We ran r2SCAN on Mo2Mn3Si (P6_3/mmc) and found that its maximum ρλ over the transport axes is 28.4 ×10⁻¹⁶ Ω m².

We ran r2SCAN on SrMnIrAs2 (I-4m2) and found that its maximum ρλ over the transport axes is 39.5 ×10⁻¹⁶ Ω m².

We ran r2SCAN on BaCa2LaAu4 (R-3m) and found that its maximum ρλ over the transport axes is 34.1 ×10⁻¹⁶ Ω m².

We ran r2SCAN on La8ZnIn2 (C2/m) and found that its maximum ρλ over the transport axes is 32.2 ×10⁻¹⁶ Ω m².

We ran r2SCAN on La2AgAl2 (C2/m) and found that its maximum ρλ over the transport axes is 29.6 ×10⁻¹⁶ Ω m².

When VFeCo2 (P4/mmm) is calculated with r2SCAN, the maximum ρλ over the transport axes is 12.5 ×10⁻¹⁶ Ω m² and the spin polarisation of the current is -61 %.

We ran r2SCAN on Ag6PdF12 (R-3) and found that its maximum ρλ over the transport axes is 93.5 ×10⁻¹⁶ Ω m² and its spin polarisation of the current is -100 %.

We ran r2SCAN on Ca2IrPd3Sb4 (P-4m2) and found that its maximum ρλ over the transport axes is 29.0 ×10⁻¹⁶ Ω m².

We ran r2SCAN on Ca2Rh3ZnGa4 (P-4m2) and found that its maximum ρλ over the transport axes is 21.1 ×10⁻¹⁶ Ω m².

When Mg4PdIn2 (Cmmm) is calculated with r2SCAN, the maximum ρλ over the transport axes is 20.2 ×10⁻¹⁶ Ω m².

When La6BiAs5 (C2/m) is calculated with r2SCAN+rVV10, the maximum ρλ over the transport axes is 491 ×10⁻¹⁶ Ω m².

We ran r2SCAN+rVV10 on SrGaAs (Pnma) and found that its maximum ρλ over the transport axes is 681 ×10⁻¹⁶ Ω m².

When Mo5Sb4 (I4/m) is calculated with r2SCAN, the maximum ρλ over the transport axes is 33.0 ×10⁻¹⁶ Ω m².

When La3Ag2Zn (P4/mmm) is calculated with r2SCAN, the maximum ρλ over the transport axes is 23.0 ×10⁻¹⁶ Ω m².

When Zn2Ga5Sn (Immm) is calculated with r2SCAN, the maximum ρλ over the transport axes is 10.3 ×10⁻¹⁶ Ω m².

When Y2Rh2Ir3B4 (Fmmm) is calculated with r2SCAN, the maximum ρλ over the transport axes is 30.9 ×10⁻¹⁶ Ω m².

We ran r2SCAN on FeCo4Zn (Cmmm) and found that its maximum ρλ over the transport axes is 10.3 ×10⁻¹⁶ Ω m² and its spin polarisation of the current is 82 %.

We ran r2SCAN on CaZnAl3 (I4mm) and found that its maximum ρλ over the transport axes is 64.5 ×10⁻¹⁶ Ω m².

When Sc2HfRh9 (P4/mmm) is calculated with r2SCAN, the maximum ρλ over the transport axes is 8.89 ×10⁻¹⁶ Ω m².

When Rh4PtGa (Cmmm) is calculated with r2SCAN, the maximum ρλ over the transport axes is 11.7 ×10⁻¹⁶ Ω m².

We ran r2SCAN on Fe6Rh5Pt (P2/m) and found that its maximum ρλ over the transport axes is 13.1 ×10⁻¹⁶ Ω m² and its spin polarisation of the current is 58 %.

We ran r2SCAN on Y4Ru3Pt (Pmmm) and found that its maximum ρλ over the transport axes is 13.7 ×10⁻¹⁶ Ω m².

We ran r2SCAN on Hf3Ni3PdAs4 (Pm) and found that its maximum ρλ over the transport axes is 227 ×10⁻¹⁶ Ω m².

We ran r2SCAN on Pd7Au3Zn2 (Fmmm) and found that its maximum ρλ over the transport axes is 13.0 ×10⁻¹⁶ Ω m².

We ran r2SCAN on Sr4Pd5As5 (Cmcm) and found that its maximum ρλ over the transport axes is 49.5 ×10⁻¹⁶ Ω m².

We ran r2SCAN on Ti2TaMn2 (Cmcm) and found that its maximum ρλ over the transport axes is 28.9 ×10⁻¹⁶ Ω m² and its spin polarisation of the current is -5 %.

When Ca2Ag2Sn (P4/mbm) is calculated with r2SCAN, the maximum ρλ over the transport axes is 31.9 ×10⁻¹⁶ Ω m².

We ran r2SCAN on Ni3InTe2 (I4/mmm) and found that its maximum ρλ over the transport axes is 32.9 ×10⁻¹⁶ Ω m² and its spin polarisation of the current is 31 %.

We ran r2SCAN on Ti5Ru4Ga (P4/mmm) and found that its maximum ρλ over the transport axes is 43.1 ×10⁻¹⁶ Ω m².

We ran r2SCAN on BaNi2Cu (R3m) and found that its maximum ρλ over the transport axes is 48.0 ×10⁻¹⁶ Ω m² and its spin polarisation of the current is 44 %.

When CeNi4B (P6/mmm) is calculated with r2SCAN, the maximum ρλ over the transport axes is 25.3 ×10⁻¹⁶ Ω m².

When Ti2Co2Ga (P4/mbm) is calculated with r2SCAN, the maximum ρλ over the transport axes is 13.1 ×10⁻¹⁶ Ω m².